DFT results

near-interface N_O plus H in an a-HfO2/a-In3GaZn2O8 stack, 2.6 Å into the amorphous In3GaZn2O8 from interface 1; TASK (remark: one site in one model; the glass itself may hold the carrier; the passivant doesn't stay bonded at the defect; a nearby site is lower; a lower state of another sort isn't counted; includes a wider rearrangement of the stack; the same calculation in HSE06 missed its lab check); transition level above valence band of amorphous In3GaZn2O8 (+6/+5): 0.17 eV; transition level above valence band of amorphous In3GaZn2O8 (+5/0): 0.52 eV